compound; system; theory; remark; initial-state Zn 1s binding-energy shift (relative to its element's mean in the defect-free film) [eV]; initial-state Zn 1s binding-energy shift (relative to the same atom without the defect) [eV]
amorphous InGaZnO4 of low density (5.53 g/cm³); "Zn atom (bonded to 4 O; 3.54 Å from the defect) at an O vacancy holding two H (charge +2; as one H on metal and a hydroxyl; the missing O was bonded to 4 In; nearest metals In at 2.3 Å, In at 2.3 Å, In at 2.3 Å, In at 2.6 Å and Ga at 3.6 Å)"; DFT (r2SCAN); "not checked against measurements; a learned potential made the glass; without the cell's charged background, about 0.2 eV higher per unit of positive charge; with the core hole its sign may differ"; 0.26; 0.03